Simulation summary

formula	space group	functional	average volume per atom [A^3/atom]
Ca2ThI6 (calcium thorium iodide)	P21/m	r2SCAN+rVV10	39.1